Calculated properties

When Mg2C2O3S3 (C2, #5) is calculated with DFT-PBE, the mean electron effective mass is 2.01 electron masses.
When body-centered tetragonal indium metal (at 8 GPa) is calculated with DFT-PBEsol, the calculated band gap is 0.00 eV. In experiments on In (I4/mmm) at ambient pressure, the band gap is 0 eV (a metal, no gap).
We ran PET-OMat-S (machine-learned potential) on TaNiSi2 (I4/mmm, #139) and found that its elastic constant C44 is 33.13 GPa and its Poisson's ratio (Hill average) is 0.389.
We ran optB88-vdW on ordered Cd0.75Zn0.25S (Cm, #8) (-1.2% uniaxial strain along [100]) and found that its hole mass (harmonic mean over directions) is 0.369 m_e, its energy relative to the unstrained cell is 0.515 meV/atom and its uniaxial stress, positive in tension is -0.604 GPa.
When Ga2Al2PAs3 (P-4m2) is calculated with DFT-r2SCAN (remark: doubtful), the mean electron effective mass is 0.33 electron masses.
We ran DFT-r2SCAN on NiRu2 (P-3m1, #164) and found that its density of states within about 0.2 eV of the Fermi level is 1.359 states/eV per atom.
We ran DFT-r2SCAN on BaMn2Bi2 (I4/mmm, #139) (+3.6% biaxial strain in the (100) plane, other dimensions held) and found that its net magnetic moment is 0.00 μB per atom.
When AlB3P4 (Imm2, #44) is calculated with GFN1-xTB (tight binding) (remark: doubtful: it relaxed to a cell whose proportions differ from the given one's by over 8%), the volume is 19.2 Å³ per atom.
We ran DFT-PBEsol on InAl2P3 (P3m1, #156) and found that its transverse speed of sound in a polycrystal is 3.502 km/s and its elastic Debye temperature is 414.5 K.
When RbOs2S6 (Fd-3m, #227) is calculated with DFT-PBEsol, the density of states within about 0.4 eV of the Fermi level is 0.901 states/eV per atom.
When PbSi4C4Sn (P3m1, #156) is calculated with PET-OMat-S (machine-learned potential), the volume is 15.1 Å³ per atom.
We ran DFT-PBE on NiPt (R-3m, #166) (no spin) (remark: doubtful) and found that its density of states within about 0.4 eV of the Fermi level is 1.803 states/eV per atom.
We ran PET-MAD-S 1.6 (machine-learned potential) on Au4Ag (R-3m, #166) and found that its formation energy is -0.02 eV per atom.
We ran DFT-PBE on an isolated sheet of NbOS (-2.4% biaxial strain in its plane) (remark: doubtful) and found that its work function is 5.89 eV.
When Ni3Ag2CuSn2 (Pmm2) (+1% biaxial strain in the (001) plane) is calculated with DFT-r2SCAN, the lattice constant a is 4.214 Å, the lattice constant b is 4.270 Å, the lattice constant c is 6.587 Å, the density is 9.707 g/cm³, the mean distance to the nearest neighbour is 2.608 Å and the shortest distance from Ag to its first shell of neighbours is 2.703 Å.
We ran DFT-PBE on CuVOTe (P4/nmm) (-0.5% biaxial strain in the (001) plane) and found that its net magnetic moment is 0.52 μB per atom.
When ordered Zr2Ta0.5Nb0.5MoN4 (Fmm2, #42) is calculated with DFT-PBE, the density of states within about 0.4 eV of the Fermi level is 0.335 states/eV per atom.
We ran DFT-PBEsol on Fe3CoPd8 (P2/m, #10) and found that its calculated band gap is 0.00 eV.
We ran DFT-PBE on TaGe (P6_3/mmc, #194) and found that its volume is 22.2 Å³ per atom.
When ordered Cd0.375Hg0.375Zn0.25Se (Cmm2, #35) is calculated with DFT-PBEsol, the volume is 26.8 Å³ per atom.
We ran DFT-PBE on caesium lead triiodide (Pm-3m, #221) (at 2 GPa) and found that its elastic constant C44 is 3.80 GPa, its Poisson's ratio (Hill average) is 0.335, its longitudinal speed of sound in a polycrystal is 2.623 km/s, its transverse speed of sound in a polycrystal is 1.306 km/s and its elastic Debye temperature is 121.0 K.
We ran DFT-PBE on ZnNi3O4 (R-3m) (+2% biaxial strain in the (0001) plane) and found that its calculated band gap is 0.81 eV.
When stannite Cu2ZnGeSe4 (I-42m) is calculated with DFT-r2SCAN, the shear modulus (Hill average) is 30.12 GPa, the Young's modulus (Hill average) is 78.74 GPa, the elastic constant C11 is 92.94 GPa, the elastic constant C12 is 55.32 GPa, the elastic constant C13 is 55.77 GPa and the elastic constant C33 is 92.84 GPa.
We ran PET-OMAD-S (machine-learned potential) on Ti3Mo3Co7 (R3m) and found that its volume is 12.3 Å³ per atom.
We ran DFT-PBE on Ca2Zr2SSe5 (Amm2) and found that its density of states within about 0.2 eV of the Fermi level is 0.123 states/eV per atom.
When MgCdZnTe3 (P3m1, #156) is calculated with GW (G₀W₀@PBE), the calculated band gap is 1.85 eV.
When BiInGa2O6 (R-3, #148) (R-3 order with 0% unlike pairs) is calculated with DFT-PBE, the calculated band gap is 2.65 eV.
When AlBN2 (P-4m2, #115) is calculated with DFT-PBE (remark: doubtful), the hole mass (harmonic mean over directions) is 0.724 m_e.
We ran DFT (LDA) on RbLi3O2 (P-3m1) and found that its mean electron effective mass is 0.51 electron masses.
We ran PET-OMat-S (machine-learned potential) on Ta2ZnGe (Pmmm, #47) and found that its formation energy is 0.01 eV per atom.
We ran DFT-PBEsol on cubic perovskite caesium lead fluoride (+1% uniaxial strain along [001]) (remark: without LO-TO splitting) and found that its highest zone-center phonon frequency is 164 cm⁻¹.
When CaSnCl4 (P4/nmm, #129) is calculated with rev-vdW-DF2, the mean electron effective mass is 0.63 electron masses.